Task: estimate the HSE06+D3(BJ) result for Sb3AsS2Se4 (space group #8) (remark: doubtful: the cell and its end members may not have kept one structure).
Answer: energy relative to the composition-weighted average of Sb2SSe2 and As2SSe2 in their R-3m forms 11.31 meV/atom